{"compound": "F-decorated V_N near the interface between SiO2 and GaN(1-100)", "system": "at a depth of 0.5 Å in the GaN from interface 1", "method": "TASK", "remark": "one site in one model; a metastable level in HSE06; the same calculation in HSE06 missed its lab check", "transition level above valence band of GaN (+2/+1) [eV]": 1.57, "transition level above valence band of GaN (+1/0) [eV]": 1.17}
{"compound": "an N vacancy with added F near the interface of Al2SiO5 on GaN(0001)", "system": "0.8 Å into the GaN from interface 2, the N face, (000-1), of GaN against Al2SiO5", "method": "HISS", "remark": "one site in one model; includes a wider rearrangement of the stack; its depth differs with its charge; the same calculation in HSE06 missed its lab check", "transition level above valence band of GaN (+2/0) [eV]": 2.89}